Simulation summary

[DFT-r2SCAN] BaYAlTiO6 in Pc: ΔH_f = -3.44 eV atom⁻¹
[DFT-HSE06] AgBe2InTe4 in I-42m: ΔH_f = -0.40 eV atom⁻¹
[DFT-r2SCAN] KLaSn3Se5 in R3m: ΔH_f = -1.07 eV atom⁻¹
[r²SCAN+rVV10] Pr4BiPdTe3 in R3m: ΔH_f = -1.42 eV atom⁻¹
[DFT-r2SCAN] LiSb3O8 in P2_1/c: ΔH_f = -1.65 eV atom⁻¹
[DFT-r2SCAN] CuGeSiAsTe in P21/c: ΔH_f = -0.04 eV atom⁻¹
[DFT-r2SCAN] Hf2Ru4SnGe in R-3m: ΔH_f = -0.69 eV atom⁻¹
[r²SCAN+rVV10] PoTe2 in P-3m1: ΔH_f = -0.02 eV atom⁻¹
[r²SCAN+rVV10] alpha-AgGaO2 in R-3m: ΔH_f = -1.46 eV atom⁻¹
[DFT-PBEsol] Rh2Ir in P6_3/mmc: ΔH_f = 0.01 eV atom⁻¹
[DFT-HSE06] LaZnPO in R-3m: ΔH_f = -2.01 eV atom⁻¹
[r²SCAN+rVV10] BiInTe2 in R-3m: ΔH_f = -0.29 eV atom⁻¹
[r²SCAN+rVV10] BaPb4Se5 in I4/m: ΔH_f = -1.00 eV atom⁻¹
[DFT-PBEsol] Li3NiIr5Zn in Cm: ΔH_f = -0.16 eV atom⁻¹
[DFT-r2SCAN] Mn2Sn in P31m: ΔH_f = 0.03 eV atom⁻¹
[DFT-r2SCAN] ZrNbC2 in P4/mmm: ΔH_f = -0.81 eV atom⁻¹